First-principles data

Calculations on an H atom (neighbours Zn at 1.66 Å (which has 3 O), Zn at 1.69 Å (3 O); nearest O at 2.78 and 2.81 Å) at an O vacancy holding one H (charge 0; as H on metal; the missing O was bonded to 1 In and 3 Zn; nearest metals Zn at 1.9 Å, Zn at 2.1 Å, Zn at 2.3 Å, In at 2.5 Å and Ga at 3.7 Å) in a-InGaZnO4 (cooling rate 270 K/ps) with HSE06 on r2SCAN geometries (remark: not checked against measurements; a learned potential made the glass; the structure isn't a minimum in HSE06; this form is never the stable one in HSE06) yield an isotropic hyperfine constant A_iso of ¹H of 23.1 MHz, a ¹H A-tensor principal value (smallest by absolute value) of 19.7 MHz, a ¹H hyperfine coupling tensor principal component (intermediate in magnitude) of 20.1 MHz and a ¹H hyperfine coupling tensor principal component (largest in magnitude) of 29.4 MHz.
Calculations on an H atom (neighbours Ga at 1.60 Å (which has 3 O), Ga at 2.02 Å (3 O); nearest O at 2.60 and 2.70 Å) at an O vacancy holding one H (charge 0; as H on metal; the missing O was bonded to 2 Ga and 2 Zn; nearest metals Ga at 1.7 Å, Ga at 1.9 Å, Zn at 2.2 Å, Zn at 2.4 Å and Zn at 3.5 Å) in amorphous gallium zinc oxide with an atomic Ga:Zn ratio of 1:1 with HSE06 on r2SCAN geometries (remark: not checked against measurements; a learned potential made the glass; this form is never the stable one in HSE06) yield an isotropic hyperfine constant A_iso of ¹H of 66.5 MHz, a ¹H A-tensor principal value (smallest by absolute value) of 59.5 MHz, a ¹H hyperfine coupling tensor principal component (intermediate in magnitude) of 61.6 MHz and a ¹H hyperfine coupling tensor principal component (largest in magnitude) of 78.4 MHz.
With LAK on r2SCAN geometries, we obtain for an H atom (neighbours Zn at 1.74 Å (which has 3 O), In at 1.93 Å (5 O); nearest O at 2.46 and 2.49 Å) at an O vacancy holding one H (charge 0; as H on metal; the missing O was bonded to 2 In and 1 Zn; nearest metals In at 1.9 Å, Zn at 2.0 Å, In at 2.5 Å, Ga at 3.3 Å and In at 3.5 Å) in amorphous In-Ga-Zn-O (In:Ga:Zn = 3:1:1) (remark: not checked against measurements; a learned potential made the glass; it may ionize in a larger cell; this form is never the stable one in HSE06) an isotropic hyperfine constant A_iso of ¹H of 77.1 MHz, a ¹H A-tensor principal value (smallest by absolute value) of 74.0 MHz, a ¹H hyperfine coupling tensor principal component (intermediate in magnitude) of 74.5 MHz and a ¹H hyperfine coupling tensor principal component (largest in magnitude) of 82.7 MHz.